Calculated properties

monoclinic Ga₂PtCoTe₆ in P2₁/m, monoclinic | r2SCAN+rVV10 | formation energy: -0.34 eV/atom